Simulation summary

DFT (r2SCAN) run on osmium monosilicide (Pm-3m) finished: bulk elastic modulus = 319 GPa